DFT results

* SrZr4Se8 (space group R-3m): r2SCAN+rVV10 abs. cross section per particle volume (small sphere in water, 400–700 nm) 15 μm²/μm³, abs. cross section per particle volume (small sphere in water, 700–1350 nm) 8.9 μm²/μm³
* YNiIn (space group Pnma): r2SCAN meta-GGA abs. cross section per particle volume (small sphere in water, 400–700 nm) 18 μm²/μm³, abs. cross section per particle volume (small sphere in water, 700–1350 nm) 5.4 μm²/μm³
* Hf-V-Mn compound Hf<sub>2</sub>V<sub>3</sub>Mn (space group R-3m): r2SCAN meta-GGA abs. cross section per particle volume (small sphere in water, 400–700 nm) 13 μm²/μm³, abs. cross section per particle volume (small sphere in water, 700–1350 nm) 3.6 μm²/μm³
* copper gold silicide (Cu<sub>2</sub>AuSi) (space group Pmm2): r2SCAN meta-GGA abs. cross section per particle volume (small sphere in water, 400–700 nm) 19 μm²/μm³, abs. cross section per particle volume (small sphere in water, 700–1350 nm) 3.3 μm²/μm³